First-principles data

[DD-PBE0 on HSE06 geometries] cubic In2O3, Zr-vacancy pair (Zr_{In}–V_{In}), charge -1, spin 1/2, on the In site with 6 O at a mean 2.18 Å and the In site with 6 O at a mean 2.19 Å, about C1 symmetry, nucleus: Zr with 6 O at 1.97 to 2.26 Å, part of the defect, 5.37 Å from the atom with the most spin (remark: this charge is never the stable one; the isotropic part is numerically unsure by about 3 MHz; the isotropic part lacks core polarization): a_iso(⁹¹Zr) = -0.03 MHz
[DD-PBE0 on HSE06 geometries] monoclinic ZrO2 (P21/c), C-Mg pair (C_{O}–Mg_{Zr}), charge 0, spin 1, on the O site with 3 Zr at a mean 2.09 Å, about C1 symmetry, nucleus: Zr with 6 O at 2.11 to 2.20 Å and 1 C at 2.36 Å, 2.36 Å from the atom with the most spin (remark: the isotropic part is numerically unsure by about 3 MHz; the isotropic part lacks core polarization): a_iso(⁹¹Zr) = -32.0 MHz